Computed values

## In4Ga2PAs5 (C2, monoclinic), Sn_In (next to 3 As and 1 P), site fraction 1/12
LDA results
remark: doubtful: it includes the strain energy of another functional's geometry
substitutional energy: 0.6 eV

## ordered ZnTa1.5Nb0.5N4 (R-3m, rhombohedral)
LDA results
remark: doubtful: the cell and its end members may not have kept one structure
ZnTa2N4–ZnNb2N4 mixing energy (Fd-3m endmembers as reference): 0.575 meV/atom

## NiAu3 (C2/m, monoclinic), Pd_Ni, site fraction 1/8
HSE06 results
DOS near EF (about ±0.4 eV): 0.304 states/eV per atom

## Sc3RhGa3Si2 (P31m, trigonal), Zr_Sc, site fraction 1/9
r2SCAN+D3(BJ)-ATM results
DOS near EF (about ±0.4 eV): 0.328 states/eV per atom

## Sc2Pt5Zn, (100) thin film, thickness t ≈ 8 Å (ordered-cell indices), Rh substitution at the outermost Pt sites
PBEsol results
electron work function: 4.1 eV

## KB3S5 (P1, triclinic)
M06-SX results
calculated maximum bandgap in the neighbourhood of the Fermi energy: 3.972 eV
calculated energy gap between occupied and unoccupied states: 3.972 eV

## (100) ordered Sn0.8Ge0.2Te surface (I4, tetragonal), 9.8 Å thin film
r2SCAN results
ionization potential: 4.6 eV

## Sn3PtS5Se3 (P3m1, trigonal), In_Sn (site 2 of 3), site fraction 1/9
r2SCAN+D3(BJ) results
unit-cell parameter a: 3.710 Å
unit-cell edge length c: 22.70 Å
average distance from the impurity site to the 6 nearest atoms: 2.622 Å
volume change per atom: -2.713 %

## Ru2Co3Al5 (P4/mmm, tetragonal), neutral Ru_Co (14-fold site), cell size N_atoms = 40
GAM results
remark: doubtful
DOS near EF (about ±0.4 eV): 0.608 states/eV per atom

## ordered Mg0.25Cd1.75Si (P-43m, cubic)
PBEsol results
R(589 nm): 60.27 %
optical extinction coefficient at a wavelength of 193 nm: 1.953

## (11-20) KBiSTe surface (R3m, rhombohedral), 8.6 Å thin film
r2SCAN results
calculated smallest direct gap: 1.920 eV

## (001) Ca2RhN2 surface (I4/mmm, tetragonal), 6.1 Å thin film
r2SCAN results
calculated bandgap: 0.0 eV